## ZnGa2Te3S (P1)
r2SCAN+rVV10 and r2SCAN results
remark: signs depend on the cell's orientation
piezo constant e11: -0.03 C/m2
piezo constant e12: 0.00 C/m2
piezo constant e13: 0.00 C/m2
piezo constant e14: -0.05 C/m2
piezo constant e15: -0.08 C/m2
piezo constant e16: 0.00 C/m2

## Zn<sub>2</sub>SiTe<sub>4</sub> (I-42m, no. 121)
r2SCAN+rVV10 and r2SCAN results
remark: signs depend on the cell's orientation
piezo constant e14: -0.05 C/m2
piezo constant e36: -0.07 C/m2